Compound	Space group	Case	Method	Remark	Result
Zr₃HfO₈	Amm2, orthorhombic	-	rev-vdW-DF2	doubtful	orientationally averaged effective hole mass (harmonic average) 1.511 mₑ
TiGe₃O₈	Immm, orthorhombic	-	PBEsol	-	orientationally averaged effective hole mass (harmonic average) 1.453 mₑ
HgCd₄Mg₃Te₈	Pm, monoclinic	-	LDA	-	orientationally averaged effective hole mass (harmonic average) 0.208 mₑ
Cs₄Cl₃Br	Pmmm, orthorhombic	-	LDA	-	orientationally averaged effective hole mass (harmonic average) 1.035 mₑ
W₂Se₃S	-	two-dimensional crystal, +2.4% biaxial strain in its plane	r2SCAN	-	orientationally averaged effective hole mass (harmonic average) 1.806 mₑ; total energy per atom referenced to zero strain 17.16 meV/atom; average in-plane stress σ2D (+ tensile, − compressive) 3.593 N/m
LiLa2FeO6	R-3	-1.2% biaxial strain in the (0001) plane	PBEsol	doubtful	orientationally averaged effective hole mass (harmonic average) 1.326 mₑ
ZnMg₃O₄	Pm3̄m, cubic	+2.25% shear strain between [001] and [110]	revPBE+U+D4	doubtful	orientationally averaged effective hole mass (harmonic average) 1.006 mₑ
Sn₃ZnO₄	P4mm, tetragonal	-	LDA	-	orientationally averaged effective hole mass (harmonic average) 0.965 mₑ
alpha-PbF2	Pnma	-	vdW-DF-cx	-	orientationally averaged effective hole mass (harmonic average) 1.614 mₑ
Al₂YLaO₆	R32, rhombohedral	+2.4% uniaxial strain along [0001], other dimensions held	vdW-DF-cx	-	orientationally averaged effective hole mass (harmonic average) 1.661 mₑ
B2 CsI	-	at 2 GPa	SCAN	-	orientationally averaged effective hole mass (harmonic average) 0.826 mₑ
In4YSc3N8	P3m1	-3% biaxial strain in the (11-20) plane, other dimensions held	PBEsol	-	orientationally averaged effective hole mass (harmonic average) 1.393 mₑ; total energy per atom referenced to zero strain 25.26 meV/atom; average in-plane normal stress (+ tensile, − compressive) -9.095 GPa